First-principles data

[HSE06 with spin-orbit coupling] chalcopyrite CuAlTe2: HSE06 direct–fundamental gap difference including SOC = 0.00 eV, Eg(HSE06) − Eg(HSE06+SOC) = 0.22 eV
[HSE06 with spin-orbit coupling] SrCaS2 in R-3m: HSE06 direct–fundamental gap difference including SOC = 0.71 eV, Eg(HSE06) − Eg(HSE06+SOC) = 0.03 eV